CaIn2S4 (Fd-3m): calculated and measured properties

### Lattice constant a
| source | value | notes |
|---|---|---|
| DFT-r2SCAN | 11.16 Å | calculated |
| experiment | 10.774 Å | spinel |
| experiment | 10.8 Å | spinel structure |

### Density
| source | value | notes |
|---|---|---|
| DFT-r2SCAN | 3.8 g/cm³ | calculated |
| HSEsol | 3.91 g/cm³ | calculated |
| experiment | 4.1 g/cm³ | spinel |
| experiment | 4.198 g/cm³ | spinel, X-ray density |

### Band gap
| source | value | notes |
|---|---|---|
| DFT-r2SCAN | 2.32 eV | calculated |
| DSH+SOC | 3.28 eV | calculated |
| r2SCAN+D3(BJ)-ATM | 2.32 eV | calculated |
| SOGGA | 1.72 eV | calculated |
| HSEsol | 2.77 eV | calculated |
| DFT-HSE06 | 2.75 eV | calculated |
| DFT-PBEsol | 1.79 eV | calculated |
| DFT (LDA) | 1.54 eV | calculated |
| experiment | 1.98 eV | - |